Simulation summary

When the (11-20) surface of CdGeN2 (P3m1) (9.8 Å film) is calculated with PET-OMAD-S (machine-learned potential), the surface energy is 0.6 J m⁻².
We ran DFT-PBEsol on the (010) surface of MoGe2 (Pnma) (7.0 Å film) (remark: doubtful: it includes the strain energy of another functional's geometry) and found that its surface energy is 2.0 J m⁻².
We ran PET-MAD-S 1.6 (machine-learned potential) on Sb₄SeTe₅(0 1 0) (C2/m, No. 12) (film thickness 8.5 Å) and found that its surface energy is 0.2 J m⁻².
We ran DFT-PBE on IrCoGeSi(0 0 1) (P2₁, No. 4) (film thickness 9.6 Å) and found that its surface energy is 1.4 J m⁻².
We ran SevenNet-l3i5 (machine-learned potential) on rutile chromium(IV) oxide(0 0 1) (film thickness 5.8 Å) and found that its surface energy is 1.2 J m⁻².
We ran PBE+rVV10L on AuCu₂Sn(1 0 0) (Ama2, No. 40) (film thickness 4.3 Å) (remark: doubtful: it includes the strain energy of another functional's geometry) and found that its surface energy is 1.0 J m⁻².
We ran PET-OMAD-S (machine-learned potential) on the (11-20) surface of AgInSn (P3m1) (5.2 Å film) and found that its surface energy is 0.6 J m⁻².
When the (11-20) surface of AlBN2 (R3m) (5.7 Å film) is calculated with PW91 (remark: doubtful: it includes the strain energy of another functional's geometry), the surface energy is 1.1 J m⁻².
When Ga₄AlP₅(1 0 0) (I4̄m2, No. 119) (film thickness 5.8 Å) is calculated with DFT-PBEsol, the surface energy is 1.0 J m⁻².
We ran PW91 on MgZnO₂(1 0 0) (Pmn2₁, No. 31) (film thickness 4.9 Å) (remark: doubtful: it includes the strain energy of another functional's geometry) and found that its surface energy is 1.3 J m⁻².
When monoclinic indium digermanate(1 1 0) (film thickness 15.7 Å) is calculated with DFT-PBE (remark: doubtful: it includes the strain energy of another functional's geometry), the surface energy is 0.8 J m⁻².
We ran MACE-MPA-0 (machine-learned potential) on the (11-20) surface of CaZn2Sb2 (P-3m1) (9.0 Å film) and found that its surface energy is 0.5 J m⁻².